Compound	Case	Functional	Shortest non-bonded adsorbate O to surface H distance [Å]
EtOH adsorbed on diamond(111), with one H on each top C atom	non-dissociative adsorption, θ = 1.14 nm⁻²	r2SCAN+rVV10	2.57